formula  symmetry  case  theory  remark  result
Ca2PdPtIn12  I4/mmm  -  r²SCAN  -  volume 25.4 Å³/atom
LaRuIrP₂(100)  P4/nmm  8.4-Å-thick slab  vdW-DF-C09  doubtful: it includes the strain energy of another functional's geometry  surface energy 1.90 J/m2
CsReCl₆(11-20)  R-3  4.7-Å-thick slab  LDA  doubtful: the gap is so narrow that the bands may be crossed or inverted  theoretical band gap 0.02 eV
NiCu₄Al₂(010)  Cm  5.4-Å-thick slab  r²SCAN  -  mean distance to the nearest neighbour 2.450 Å; distance between the film's outermost nuclei 3.663 Å; shortest distance between two atoms 2.367 Å
Co2AgAl  P3m1  (11-20) surface, 8.1 Å film  PET-OMat-S (machine-learned potential)  -  surface energy 1.20 J/m2
PtAu₂Zn  P4/mmm  neutral vacancy on the gold sublattice (V_Au), calculated in a cell of 32 atoms  LDA  -  density of states within about 0.4 eV of the Fermi level 0.220 states/eV per atom
La₃ZnIn₂  P-3m1  -  PBEsol  -  lowest optical phonon at the zone centre (negative if imaginary) 38.04 cm⁻¹
Ca₂MnBr₆  P-31m  neutral interstitial argon (Arᵢ), calculated in a cell of 27 atoms  LDA  -  net spin moment of the cell 15 μB; largest spin moment on one atom 4.255 μB
Sc2RhPd  P4/mmm  (110) surface, 4.5 Å film  r²SCAN  -  surface energy 1.39 J/m2
HfZr₂  P6/mmm  neutral zirconium on the hafnium site (Zr_Hf), Zr-rich case, periodic cell with 36 atoms  MACE-MPA-0 (machine-learned potential)  -  formation energy 0.08 eV
Ti5AuIn4  P4/mmm  -  HSE06  doubtful: it includes the strain energy of another functional's geometry  formation energy -0.24 eV/atom
NiCuSb2  P-3m1  (10-10) surface, 7.0 Å film  LDA  -  density of states within about 0.2 eV of the Fermi level 0.599 states/eV per atom
GeSb₃Se₆  P1  chlorine incorporated on the selenium sublattice (Cl_Se) (next to 1 Ge and 1 Sb), sublattice concentration 1/18  HSEsol  doubtful: the cells may differ in a second way, such as a distortion that only some of them made, so their differences needn't come from the stated change  density of states within about 0.4 eV of the Fermi level 0.332 states/eV per atom
K₃Sb₂(110)  C2/c  19.3-Å-thick slab  vdW-DF3-opt2  -  work function 2.23 eV
KIrS₂  R3m  -  r²SCAN  -  lattice constant a 3.693 Å; lattice constant c 20.50 Å
V₅Ir₄Pt  P4/mmm  -  r²SCAN  -  density of states within about 0.2 eV of the Fermi level 0.986 states/eV per atom
SrYCuS₃  Cmcm  neutral vacancy on the copper sublattice (V_Cu), 36-atom cell, chemical potentials of the pure elements  vdW-DF-cx  doubtful: it includes the strain energy of another functional's geometry  formation energy 1.19 eV
KScO2  P63/mmc  -  r²SCAN+D3(BJ)  -  volume 13.4 Å³/atom
Au3Sn3Bi2Sb  P1  -  vdW-DF2  doubtful: it includes the strain energy of another functional's geometry  energy of mixing from AuSnSb and AuSnBi in the R3 structure -0.280 meV/atom
Mg2CdZnSe4  Cm  (010) surface, 4.2 Å film  PBEsol  -  surface energy 0.35 J/m2
Ta₂Co₆B  Fm-3m  nitrogen incorporated on the boron sublattice (N_B), sublattice concentration 1/4  TM  doubtful: it includes the strain energy of another functional's geometry  substitution energy 0.96 eV
TaCrGaC(11-20)  P-3m1  7.5-Å-thick slab  r²SCAN+rVV10  doubtful  work function 4.04 eV
Ga₃AlPSb₃(11-20)  P3m1  4.2-Å-thick slab  HISS+SOC  -  theoretical smallest direct gap 2.226 eV
Mo2SSe2Te  R3m  neutral Mo-on-Te antisite, 24-atom cell  r²SCAN+rVV10  -  net spin moment of the cell 2 μB; largest spin moment on one atom 1.658 μB
Y₄AuAl₃(110)  P4/mmm  7.6-Å-thick slab  r²SCAN+SOC  doubtful: it includes the strain energy of another functional's geometry  surface energy 1.16 J/m2
Ti₂MnFe(110)  P4/mmm  6.2-Å-thick slab  PBEsol  -  surface energy 2.83 J/m2
NaLiZnTe₂(11-20)  P3m1  13.3-Å-thick slab  r²SCAN  -  surface energy 0.28 J/m2
Pb₃Sn₂SeTe₄(010)  Imm2  12.6-Å-thick slab  HSE06  -  surface energy 0.12 J/m2
GeSi₅C₅Sn  P2  neutral vacancy on the silicon sublattice (V_Si) (site 2 of 3), calculated in a cell of 24 atoms  SCAN  -  theoretical gap between filled and empty levels 0.000 eV
Pb₂SeTe(001)  I4₁/amd  9.4-Å-thick slab  PBEsol  -  electron affinity 4.13 eV
HfGe(001)  Fm-3m  10.7-Å-thick slab  PBEsol  -  density of states within about 0.2 eV of the Fermi level 0.229 states/eV per atom
Ir₂PdNi  R-3m  -  r²SCAN  -  lattice constant a 2.703 Å; lattice constant c 25.77 Å; density 16.79 g/cm³; mean distance to the nearest neighbour 2.578 Å; shortest distance between two atoms 2.537 Å